Calculations on LiMo₂O₄ [#74] with HSE06, on the structure from r2SCAN+U yield a high-frequency relative permittivity of 6.06.

Calculations on the (112) surface of Pb5Sb8S17 [C2/c] with r2SCAN+rVV10 yield an E_vac − E_VBM of 5.1 eV.